Calculated properties

At the DFT (PBE) level, Al substituting for Be in BeBr2 (P3121) (1 in 9) shows a lattice parameter c of 7.176 angstrom, a ⟨d⟩ from the doped site to its 4 NNs of 2.576 angstrom and a change in cell volume per atom of 3.430 %.
At the DFT (PBEsol) level, N(S) (next to 1 Hg and 3 Mg) in ordered Mg0.5Hg0.5S (R3m) (under +1.5% of biaxial strain in the (0001) plane ({111} on the underlying cubic axes), 25% N) shows a lattice parameter c of 18.12 angstrom, a ⟨d⟩ from the doped site to its 4 NNs of 2.409 angstrom and a change in cell volume per atom of -7.423 %.
At the DFT (PBEsol) level, B(Si) in low quartz (SiO2) (16.7% B) shows a lattice parameter c of 5.321 angstrom, a ⟨d⟩ from the doped site to its 4 NNs of 1.460 angstrom and a change in cell volume per atom of -6.393 %.
At the DFT (PBEsol) level, RuPt (P4/mmm) (under -1.6% of biaxial strain in the (001) plane) (remark: doubtful: the k-mesh, or the interpolation on it, may be too coarse) shows a lattice parameter c of 3.936 angstrom.
According to DFT (PBE), NaCu4O4 (P-3m1) (remark: doubtful) has a lattice parameter c of 13.08 angstrom.
According to PBE+D3(BJ), Pb(In) in beta-InSe (25% Pb) (remark: doubtful) has a lattice parameter c of 16.54 angstrom, a ⟨d⟩ from the doped site to its 4 NNs of 2.965 angstrom and a change in cell volume per atom of -1.382 %.
According to rev-vdW-DF2, MoSeTe (P-3m1) (remark: doubtful) has a lattice parameter c of 13.55 angstrom.
According to rev-vdW-DF2, vanadium at the Mo position (site 4 of 4) in MoSTe (P3m1) (8.33% V) (remark: doubtful) has a lattice parameter c of 26.32 angstrom.
According to DFT-LDA, ZrTaNb2N4 (P3m1) (under -2.4% of biaxial strain in the (0001) plane) (remark: doubtful) has a lattice parameter c of 11.13 angstrom.
According to r²SCAN+rVV10, SnO (Pmn2_1) (remark: doubtful) has a lattice parameter c of 3.998 angstrom.
At the DFT (PBEsol) level, In(Au) in Au2CuSn3 (R-3c) (25% In) (remark: doubtful) shows a lattice parameter c of 15.90 angstrom.
According to DFT (PBE), Sb substituting for Cd (next to 3 S and 1 Se) in Cd2SSe (P3m1) (25% Sb) has a lattice parameter c of 7.367 angstrom, a ⟨d⟩ from the doped site to its 4 NNs of 2.891 angstrom and a change in cell volume per atom of 2.265 %.